DFT results

According to MACE-MPA-0 (machine-learned potential), LiPd2Au9 (P-3m1) has a V/N of 17.3 Å³ per atom. According to r2SCAN, ZnHgIn₂F₁₀ (P1̄) has a max. Γ phonon freq. (computed cell) of 571.0 cm-1. At the PBEsol level, LiCd2GaTe4 (I-42m) shows a single-crystal elastic constant C13 of 29.54 GPa, a single-crystal elastic constant C33 of 45.58 GPa, a single-crystal elastic constant C44 of 19.31 GPa, a Hill-averaged Poisson ratio of 0.328, a longitudinal sound velocity vl (polycrystalline) of 3.137 km/s and a transverse wave speed cT in a polycrystalline solid of 1.589 km/s. According to HISS, Sc₂CuO₄ (P4/ncc) (remark: not the ground state) has a calculated energy band gap of 3.56 eV. At the HSE06 level, Ga2Sc3N5 (R3m) (on the lattice of Ga2Al3N5) shows a calculated direct band gap of 4.164 eV. According to r2SCAN, orthorhombic Bi₂SiO₅ (Cmc2₁) (-0.5% (100) biaxial strain) has a calculated direct band gap of 3.366 eV. At the r2SCAN level, Ba₂VS₂Se₂ (I4/mmm) (lattice parameters set to Ba₂TaS₂Se₂ values) shows a ⟨dNN⟩ of 2.733 Å and an average of the 6 shortest interatomic distances from the V site of 2.486 Å. At the TASK level, B1 RbCl shows a calculated direct band gap of 8.466 eV. As measured, it has a band gap of 8.2 eV (rocksalt, 80 K, direct, Γ15(3/2)-Γ1 interband threshold, optical absorption). At the PBEsol level, Sn₅Ge₄C₃ (P3m1) shows a V/N of 19.5 Å³ per atom. According to r2SCAN, Co₂RuAl₃ (P4/mmm) has an a-axis length of 2.890 Å, a unit-cell parameter c of 8.623 Å, a theoretical density of 6.912 g/cc and a ⟨dNN⟩ of 2.488 Å. At the r2SCAN level, HfSi₂GeO₈ (Cmm2) shows a low-frequency dielectric constant of 26.1. At the evGW@r²SCAN level, InAl3PAs3 (Pmm2) shows a calculated energy band gap of 2.11 eV. At the SevenNet-l3i5+D3(BJ) (machine-learned potential) level, BiSbNb2O8 (P-1) shows a V/N of 13.8 Å³ per atom. At the r2SCAN level, AuAsO₄ (I4̄) (remark: doubtful: two programs disagree under PBEsol) shows a directional harmonic mean hole mass ⟨1/mh*⟩⁻¹ of 3.622 mₑ. According to HSE06, LiCo₂GaO₄ (I4̄2m) (remark: not the ground state; without LO-TO splitting) has a highest phonon wavenumber at q = 0 (without LO–TO splitting) of 655 cm-1. At the HSE06 level, NbMnRuIr (F-43m) (+0.5% biaxial strain in the (111) plane) shows a magnetic moment per atom of 1.24 μB per atom.